Computed values

Crystal; Space group; System; Theory; Remark; Result
intermetallic Pt4NiGa; Cmmm; NM calculation; BLYP; -; density of states within about 0.4 eV of the Fermi level 0.889 states/eV per atom
Hf10Si6C; P-31m; -; AM05; -; density of states within about 0.4 eV of the Fermi level 0.509 states/eV per atom
TiRu6Al5; Cmmm; -; optPBE-vdW; -; density of states within about 0.4 eV of the Fermi level 0.766 states/eV per atom
barium indium telluride (Ba2InTe4); P21/m; biaxial ε_∥ = +2%, (001) plane; r²SCAN; -; "density of states within about 0.4 eV of the Fermi level 0.092 states/eV per atom; energy relative to the unstrained cell 4.665 meV/atom; mean in-plane stress, positive in tension 0.989 GPa"
LTO CuLa2O4; -; shear strain of +0.75% between the [001] and [100] directions; GGA-PBEsol; -; "density of states within about 0.4 eV of the Fermi level 0.157 states/eV per atom; energy relative to the unstrained cell 0.224 meV/atom; shear stress 0.704 GPa"
H4FeO2Br2; C2/m; 90° magnetic spiral; GGA-PBEsol; -; "density of states within about 0.4 eV of the Fermi level 0.321 states/eV per atom; largest spin moment on one atom 3.496 μB; energy relative to the parallel start -0.563 meV per Fe atom"
intermetallic Ni3AlAg2Cu9; Cm; -; r²SCAN; -; "density of states within about 0.4 eV of the Fermi level 0.465 states/eV per atom; spin polarisation near the Fermi level -19.59 %; largest spin moment on one atom 0.336 μB"
intermetallic Fe2ZnAl; I4/mmm; FM state; HSE06; -; "density of states within about 0.4 eV of the Fermi level 0.334 states/eV per atom; spin polarisation near the Fermi level -25.40 %; largest spin moment on one atom 2.960 μB"
hafnium vanadium carbide (Hf2V7C6); P1; with the lattice vectors of Hf2Nb7C6; GGA-PBEsol; -; density of states within about 0.4 eV of the Fermi level 0.692 states/eV per atom
intermetallic BaMgZnGa2; I-4m2; -; vdW-DF-cx; -; density of states within about 0.4 eV of the Fermi level 0.471 states/eV per atom
intermetallic FeSnPb; Ima2; magnetic moments reversed on every other (110) plane; rMS-RPBEl; -; "density of states within about 0.4 eV of the Fermi level 0.717 states/eV per atom; largest spin moment on one atom 2.559 μB"
Ta2WVSe8; P3m1; -; HSE06; doubtful; "density of states within about 0.4 eV of the Fermi level 0.284 states/eV per atom; spin polarisation near the Fermi level 4.48 %"
silver aluminum gallium telluride (Ag4Al3GaTe8); Cm; -; r²SCAN; -; density of states within about 0.4 eV of the Fermi level 0.066 states/eV per atom
ruthenium oxide (Ru4O5); Cmcm; -; GGA-PBEsol; -; density of states within about 0.4 eV of the Fermi level 0.790 states/eV per atom
intermetallic Fe3PtNi2; Pmma; -; HSEsol; -; "density of states within about 0.4 eV of the Fermi level 0.438 states/eV per atom; spin polarisation near the Fermi level -48.64 %; largest spin moment on one atom 3.392 μB"
manganese germanide (MnGe4); Fmmm; -; GGA-PBEsol; -; "density of states within about 0.4 eV of the Fermi level 0.567 states/eV per atom; largest spin moment on one atom 0.987 μB"
intermetallic TiNb11; Cmmm; under uniaxial strain of -2% in the [100] direction; r²SCAN; -; density of states within about 0.4 eV of the Fermi level 1.397 states/eV per atom
Re2Nb2Se5Te3; P3m1; -; rev-vdW-DF2; -; "density of states within about 0.4 eV of the Fermi level 0.774 states/eV per atom; spin polarisation near the Fermi level 3.09 %"
intermetallic Hf2Zr2RuRh3; P1; -; HSE06; -; density of states within about 0.4 eV of the Fermi level 0.332 states/eV per atom
Sb8Te3; R-3m; -; vdW-DF-cx; -; density of states within about 0.4 eV of the Fermi level 0.188 states/eV per atom
intermetallic Mn3Fe7Ni2Pd2; P4mm; -; GGA-PBEsol; doubtful; "density of states within about 0.4 eV of the Fermi level 1.041 states/eV per atom; spin polarisation near the Fermi level -6.81 %"
Mg3ZnHf4Co6; Pm; -; HSE06; -; density of states within about 0.4 eV of the Fermi level 0.565 states/eV per atom
Ge8Bi2AsP3; Pm; -; r²SCAN; -; density of states within about 0.4 eV of the Fermi level 0.333 states/eV per atom
intermetallic NbW; P4/mmm; -; GGA-PBEsol; -; "density of states within about 0.4 eV of the Fermi level 0.680 states/eV per atom; energy relative to the Fd-3m order 17.68 meV/atom"
PuNi3; R-3m; -; GGA-PBEsol; doubtful; density of states within about 0.4 eV of the Fermi level 2.133 states/eV per atom
W2Nb2S7Se; P3m1; -; r²SCAN+D3(BJ); -; density of states within about 0.4 eV of the Fermi level 0.359 states/eV per atom
TlCoF3; P4/mmm; -; r²SCAN; -; "density of states within about 0.4 eV of the Fermi level 0.721 states/eV per atom; largest spin moment on one atom 2.738 μB"
intermetallic Cu8Sn3; C2/m; with the lattice vectors of Ag8Sn3; HSE06; -; density of states within about 0.4 eV of the Fermi level 0.240 states/eV per atom
zirconium tin silicide (Zr5SnSi2); I4/mcm; -; GGA-PBEsol; -; density of states within about 0.4 eV of the Fermi level 0.964 states/eV per atom
AlMo; R-3m; -; PBEsol+SOC; -; "density of states within about 0.4 eV of the Fermi level 0.674 states/eV per atom; energy relative to the C2/m structure 135.7 meV/atom"
intermetallic YSn3; I4/mmm; -; TM; -; density of states within about 0.4 eV of the Fermi level 0.472 states/eV per atom
molybdenum aluminum carbide (Mo3Al2C); P4132; biaxial ε_∥ = +1.5%, (110) plane; r²SCAN; -; "density of states within about 0.4 eV of the Fermi level 0.620 states/eV per atom; energy relative to the unstrained cell 5.969 meV/atom; mean in-plane stress, positive in tension 4.952 GPa"